Mn2TiGe in Fm-3m was studied in r²SCAN, where its magnetic moment equals 1.2 μB per atom.